DFT results

rev-vdW-DF2 run on the transition state for diffusion of O into the N-terminated ε-TaN(10-11) surface, 1.2 O atoms/nm², between its most stable site on the surface and that up to 2.15 Å deep finished: height of O relative to the top atomic plane of the clean surface = -0.82 angstrom, shortest d(O–Ta) = 1.95 angstrom, shortest d(O–N) = 2.31 angstrom, Bader net atomic charge Q(O) = -1.18 e